crystal; space group; method; remark; ΔE_mix vs. P6̄2m Zr₃Cu₄Pb₂ and P6̄2m Zr₃Au₄Pb₂ [meV/atom]
Zr3CuAu3Pb2; P-62m; PBEsol; doubtful: the cell and its end members may not have kept one structure; 7.657